DFT results

Ir2 Mo2 Ni5 (#2) by r²SCAN → states at Fermi level with spin-orbit coupling 0.86 per eV per atom
ordered YTe₀.₂₅Se₀.₇₅ (#221) by r2SCAN+rVV10 → states at Fermi level with spin-orbit coupling 0.52 per eV per atom
Co1 Cu1 Pt2 (#123) by r²SCAN → states at Fermi level with spin-orbit coupling 0.64 per eV per atom, cohesive energy with spin-orbit coupling 4.86 eV/atom
Ba2 Bi1 P1 Pd6 (#59) by r²SCAN → states at Fermi level with spin-orbit coupling 0.44 per eV per atom
AcIrAsO (P4/nmm) by r²SCAN → states at Fermi level with spin-orbit coupling 0.34 per eV per atom
B2 Ge1 Nb1 Ta4 (#140) by r²SCAN → states at Fermi level with spin-orbit coupling 0.28 per eV per atom
B1 Pt3 Zn1 (#166) by r²SCAN → states at Fermi level with spin-orbit coupling 0.17 per eV per atom, cohesive energy with spin-orbit coupling 5.02 eV/atom
Al1 As2 Ni7 Te2 (#139) by r²SCAN → states at Fermi level with spin-orbit coupling 0.31 per eV per atom
Au1 Hf2 N1 Sc1 (#123) by r²SCAN → states at Fermi level with spin-orbit coupling 0.31 per eV per atom
Al1 Pd5 Te1 (#123) by r²SCAN → states at Fermi level with spin-orbit coupling 0.47 per eV per atom
Ir1 Ni2 (#164) by r²SCAN → states at Fermi level with spin-orbit coupling 1.15 per eV per atom, cohesive energy with spin-orbit coupling 5.13 eV/atom
Al1 Ga14 Sn1 (#123) by r²SCAN → states at Fermi level with spin-orbit coupling 0.40 per eV per atom
Rh1 Sb1 Y1 (#62) by r²SCAN → states at Fermi level with spin-orbit coupling 0.45 per eV per atom
Ca2Pt3Cu (P63/mmc) by r²SCAN → states at Fermi level with spin-orbit coupling 0.43 per eV per atom, cohesive energy with spin-orbit coupling 4.76 eV/atom
Ir3 Mg1 Mo2 (#123) by r²SCAN → states at Fermi level with spin-orbit coupling 0.61 per eV per atom
Mg6 Pt1 Rh1 (#139) by r²SCAN → states at Fermi level with spin-orbit coupling 0.33 per eV per atom, cohesive energy with spin-orbit coupling 2.98 eV/atom
Ni2 Pd1 Sn4 (#166) by r²SCAN → states at Fermi level with spin-orbit coupling 0.32 per eV per atom
Nb12 Rh3 Ta1 (#47) by r²SCAN → states at Fermi level with spin-orbit coupling 0.86 per eV per atom, cohesive energy with spin-orbit coupling 6.46 eV/atom
B1 Ba2 Pt6 Sn1 (#166) by r²SCAN → states at Fermi level with spin-orbit coupling 0.27 per eV per atom
La3 Ni8 Sn1 (#160) by r²SCAN → states at Fermi level with spin-orbit coupling 0.72 per eV per atom
Co4 Sc1 Ta1 (#216) by r²SCAN → states at Fermi level with spin-orbit coupling 0.61 per eV per atom, cohesive energy with spin-orbit coupling 5.15 eV/atom
Mg1 Sn2 Y1 (#121) by r²SCAN → states at Fermi level with spin-orbit coupling 0.19 per eV per atom
Hf4 Rh1 Ru3 (#139) by r²SCAN → states at Fermi level with spin-orbit coupling 0.48 per eV per atom, cohesive energy with spin-orbit coupling 6.82 eV/atom
La2 Te1 (#139) by r2SCAN+rVV10 → states at Fermi level with spin-orbit coupling 0.88 per eV per atom